DFT results

## Hg2Zn2SeTe3 (P-4m2)
Stillinger-Weber (force field) results
bulk modulus: 50 GPa

## RbFeCl₃ (Pm3̄m), -1.5% uniaxial strain along [001]
DFT (PBEsol) results
volume: 22.8 Å³/atom

## HfTi2SnS8 (P3m1), at 1 GPa
SCAN+rVV10 results
theoretical smallest direct gap: 0.767 eV

## LiAgSc₂Se₄ (I4̄)
DFT (PBEsol) results
theoretical smallest direct gap: 2.221 eV

## TiNi3Au2 (Cmmm)
hybrid DFT (HSE06) results
density of states within about 0.2 eV of the Fermi level: 0.343 states/eV per atom

## C₂H₈CdI₂N₄Se₂ (P2₁/c)
HSE06+D3 results
theoretical band gap: 4.07 eV

## Cd₂BiCl (R3m)
WC results
volume: 33.7 Å³/atom

## SeBr₃ (Cm)
TASK results
remark: doubtful
mean electron mass: 1.92 m_e

## Pd4Co4Si3Ge (Pm)
PET-OMat-S (machine-learned potential) results
energy of formation: -0.38 eV/atom

## Sr₂Mg₅Si₃ (P4mm)
DFT (r2SCAN) results
density of states within about 0.2 eV of the Fermi level: 0.216 states/eV per atom

## Ba₆NiMn (P3̄1c)
DFT (r2SCAN) results
remark: not the ground state
bulk modulus: 11 GPa

## MgCu₂GeTe₄ (Pmm2)
TM results
remark: doubtful: it includes the strain energy of another functional's geometry
energy relative to the I-42m order: 24.34 meV/atom

## Y₄PdAu₂Zn (R3̄m)
r2SCAN+rVV10 results
volume: 22.2 Å³/atom

## Hf₂ReRh (P4/mmm), on the lattice of Hf2MnRh
DFT (LDA) results
density of states within about 0.2 eV of the Fermi level: 0.288 states/eV per atom
mean Fermi velocity: 4.741 10⁵ m/s

## BiF₃ (P6₃/mmc), at 2.5 GPa
hybrid DFT (HSE06) results
theoretical smallest direct gap: 6.872 eV
median energy of the optical transitions: 9.609 eV

## ZnLi₂SiTe₄ (I4̄2m)
PET-OMat-S (machine-learned potential) results
bulk modulus: 30 GPa

## BaLaFeTiO₆ (I4̄)
DFT (r2SCAN) results
remark: not the ground state
density: 6.341 g/cm³
mean distance to the nearest neighbour: 2.105 Å
lattice constant a: 5.578 Å
lattice constant c: 8.011 Å
mean distance from the Ti site to its 6 nearest neighbours: 1.972 Å

## Ca₂HfNbSe₆ (P4/mmm)
DFT (r2SCAN) results
density: 5.147 g/cm³
mean distance to the nearest neighbour: 2.750 Å
lattice constant a: 5.106 Å
lattice constant c: 10.21 Å
mean distance from the Ca site to its 12 nearest neighbours: 3.611 Å

## L10 VRh, +2% uniaxial strain along [100]
HISS results
density of states within about 0.2 eV of the Fermi level: 0.758 states/eV per atom
mean Fermi velocity: 6.083 10⁵ m/s
energy relative to the unstrained cell: 5.613 meV/atom
uniaxial stress, positive in tension: 5.979 GPa

## ordered In₀.₅Ga₀.₅As₀.₂₅Sb₀.₇₅ (P3m1)
DFT (PBEsol) results
energy of formation: -0.07 eV/atom

## MgGa₂SnN₄ (Pmm2), -1.2% uniaxial strain along [010]
hybrid DFT (HSE06) results
theoretical band gap: 1.75 eV

## Fe₉Al₂In (P3̄m1)
PET-OMat-S (machine-learned potential) results
shear modulus (Hill average): 53.29 GPa
Young's modulus (Hill average): 141.3 GPa
elastic constant C11: 250.8 GPa
elastic constant C12: 92.86 GPa
elastic constant C13: 63.05 GPa
elastic constant C33: 279.7 GPa

## Ag2CuS2 (P21/c), at 4 GPa
DFT (PBEsol) results
volume: 16.5 Å³/atom

## C14 Laves phase TaCo₂, +1.5% uniaxial strain along [11-20]
PBEsol+DMFT results
largest lasting moment of a d shell in the paramagnet: 0.291 μB
largest instantaneous moment of a d shell: 1.494 μB
mass enhancement of the quasiparticles: 1.375

## FeIr₄In₃ (P4/mmm), on the lattice of FeIr4Al3
DFT (PBEsol) results
elastic constant C13: 435.7 GPa
elastic constant C33: 476.4 GPa
elastic constant C44: 209.8 GPa
largest spin moment on one atom: 2.938 μB
Poisson's ratio (Hill average): 0.414
longitudinal speed of sound in a polycrystal: 5.526 km/s

## Cr3GaC2 (P63/mmc)
DFT (PBEsol) results
lowest optical phonon at the zone centre (negative if imaginary): 66.82 cm⁻¹

## Ti₃SiB (Cmcm)
DFT (r2SCAN) results
density: 4.278 g/cm³
mean distance to the nearest neighbour: 2.276 Å
lattice constant c: 8.426 Å
mean distance from the B site to its 6 nearest neighbours: 2.198 Å

## TiNb₃CN₃ (P3m1), -0.8% biaxial strain in the (0001) plane
DFT (r2SCAN) results
lattice constant a: 3.027 Å
lattice constant c: 10.75 Å
density: 7.409 g/cm³
mean distance to the nearest neighbour: 2.175 Å
shortest distance from Ti to its first shell of neighbours: 2.093 Å
longest distance from Ti to its first shell of neighbours: 2.245 Å

## Zr4TiSe5 (C2/m)
SevenNet-0 (machine-learned potential) results
lowest optical phonon at the zone centre (negative if imaginary): 45.28 cm⁻¹

## Nb3TaVN5 (Cm), +2% biaxial strain in the (001) plane
DFT (PBEsol) results
remark: doubtful: the average over energy may be far from the value at the Fermi level itself, and can even change the other way
density of states within about 0.2 eV of the Fermi level: 0.136 states/eV per atom

## YHfPt₂ (P4/mmm)
revTPSS results
remark: doubtful
density of states within about 0.2 eV of the Fermi level: 0.752 states/eV per atom

## HfNb₃CN₂ (Imm2)
DFT (r2SCAN) results
lattice constant a: 4.440 Å
lattice constant b: 4.469 Å
lattice constant c: 8.802 Å
density: 9.455 g/cm³
mean distance to the nearest neighbour: 2.158 Å